Calculated properties

compound & space group & case & functional & result \\
\hline
ordered Sn0.25Si0.75 & P-4m2 & point defect Bi_Sn, 1 out of 8 & DFT (r2SCAN) & unit-cell edge length a 4.028 Å; length of lattice vector c 5.789 Å; mean dopant-site bond length (CN = 4) 2.674 Å; relative variation of the volume per atom 0.420 % \\
C54 TiSi2 & Fddd & In substituting for Si, under +2.4% of biaxial strain in the (001) plane, 1 in 24 & DFT (PBE) & unit-cell edge length a 4.919 Å; lattice parameter b 8.463 Å; length of lattice vector c 8.583 Å; mean dopant-site bond length (CN = 10) 2.809 Å; relative variation of the volume per atom 0.851 % \\
Al2GaSrAs & P3m1 & point defect Cd_Ga, 1 out of 6 & DFT (r2SCAN) & unit-cell edge length a 4.243 Å; length of lattice vector c 7.611 Å; relative variation of the volume per atom 1.351 % \\
Ta2C & - & film with its surfaces parallel to the (10-10) planes, with a thickness of about 11 Å & DFT (PBEsol) & unit-cell edge length a 3.097 Å; lattice parameter b 4.924 Å; nearest-neighbor distance averaged over all atoms 2.144 Å; vertical distance between the top and bottom atoms 9.370 Å \\
WTi2Si6 & C222 & - & DFT (PBEsol) & unit-cell edge length a 4.676 Å; lattice parameter b 8.093 Å; length of lattice vector c 6.482 Å \\
Ga2InN3 & R3 & point defect O_N (site 3 of 4), 16.7% O doping & DFT (PBE) & unit-cell edge length a 5.852 Å; length of lattice vector c 16.42 Å; mean dopant-site bond length (CN = 4) 2.155 Å; relative variation of the volume per atom 2.952 % \\
MoTiN2 & P-3m1 & - & DFT (PBEsol) & unit-cell edge length a 2.831 Å; length of lattice vector c 5.525 Å \\
β-Ge3N4 & - & point defect O_N (site 2 of 2), 1 out of 16 & DFT (PBEsol) & unit-cell edge length a 8.092 Å; length of lattice vector c 3.109 Å; mean dopant-site bond length (CN = 3) 1.918 Å; relative variation of the volume per atom 1.751 % \\